{"formula": "Ca₂Ni₃CuGa₄ intermetallic", "sg": "P-4m2", "case": "Cu_Ga⁰ center (site 3 of 3), pure-element reservoirs, 30-atom supercell", "xc": "r2SCAN+rVV10", "defect formation energy [eV]": 1.17}
{"formula": "RuAgSn₄ intermetallic", "sg": "Fmmm", "case": "Ag_Sn⁰ center (site 1 of 2), pure-element reservoirs, 24-atom supercell", "xc": "PET-OMAD-S (machine-learned potential)", "defect formation energy [eV]": 0.82}
{"formula": "indium gallium phosphide (InGa₆P₇)", "sg": "R3", "case": "V_Ga⁰ center (site 2 of 2), pure-element reservoirs, 28-atom supercell", "xc": "PBEsol+D3(BJ)", "remark": "doubtful: it includes the strain energy of another functional's geometry", "defect formation energy [eV]": 4.73}
{"formula": "Ca₂Mg₆Y intermetallic", "sg": "P6/mmm", "case": "Ca_Mg⁰ center, pure-element reservoirs, 27-atom supercell", "xc": "TPSS", "remark": "doubtful: it includes the strain energy of another functional's geometry", "defect formation energy [eV]": 0.50}
{"formula": "cobalt aluminum silicide (Co₂AlSi)", "sg": "Fm-3m", "case": "Co_Al⁰ center, pure-element reservoirs, 32-atom supercell", "xc": "r2SCAN+rVV10", "defect formation energy [eV]": 1.09}
{"formula": "GaBAs₂", "sg": "P3m1", "case": "B_Ga⁰ center (site 1 of 3), pure-element reservoirs, 48-atom supercell", "xc": "BEEF-vdW", "defect formation energy [eV]": 0.59}
{"formula": "TiNbZn₄ intermetallic", "sg": "F-43m", "case": "Ti_Zn⁰ center, pure-element reservoirs, 24-atom supercell", "xc": "r²SCAN", "defect formation energy [eV]": 0.55}
{"formula": "La₆SiP₂S₃", "sg": "C2/m", "case": "V_La⁰ center (next to 2 P, 3 S and 1 Si), pure-element reservoirs, 36-atom supercell", "xc": "r²SCAN", "defect formation energy [eV]": 4.29}
{"formula": "Y₃CoNi₂ intermetallic", "sg": "P4/mmm", "case": "V_Co⁰ center, pure-element reservoirs, 24-atom supercell", "xc": "PBEsol", "defect formation energy [eV]": 0.41}
{"formula": "Sr₃Pt₄Zn₄ intermetallic", "sg": "I-42m", "case": "Cᵢ⁰ center, pure-element reservoirs, 33-atom supercell", "xc": "PET-OMat-S (machine-learned potential)", "defect formation energy [eV]": 1.93}
{"formula": "yttrium nickel zinc arsenide (Y₂Ni₄ZnAs₃)", "sg": "P-4m2", "case": "V_Y⁰ center, pure-element reservoirs, 30-atom supercell", "xc": "PET-OMat-S (machine-learned potential)", "defect formation energy [eV]": 3.84}
{"formula": "strontium lutetium oxide", "sg": "Cmcm", "case": "Krᵢ⁰ center, pure-element reservoirs, 28-atom supercell", "xc": "PET-OMat-S (machine-learned potential)", "defect formation energy [eV]": 6.64}
{"formula": "RbAg₂PS₂Se₂", "sg": "C2", "case": "V_S⁰ center, pure-element reservoirs, 32-atom supercell", "xc": "LDA", "remark": "doubtful: it includes the strain energy of another functional's geometry", "defect formation energy [eV]": 1.64}
{"formula": "ordered Ba₀.₁₂₅Sr₀.₈₇₅TiO₃", "sg": "Pm-3m", "case": "V_Sr⁰ center (site 3 of 3), pure-element reservoirs, 40-atom supercell", "xc": "PBEsol", "defect formation energy [eV]": 8.77}
{"formula": "Hf₃Rh₂NiGa₂Al", "sg": "Cm", "case": "V_Hf⁰ center (site 2 of 2), pure-element reservoirs, 27-atom supercell", "xc": "PBEsol", "defect formation energy [eV]": 3.54}
{"formula": "Sc₃RuPd₂ intermetallic", "sg": "P4/mmm", "case": "V_Pd⁰ center, pure-element reservoirs, 24-atom supercell", "xc": "MS0", "remark": "doubtful: it includes the strain energy of another functional's geometry", "defect formation energy [eV]": 2.38}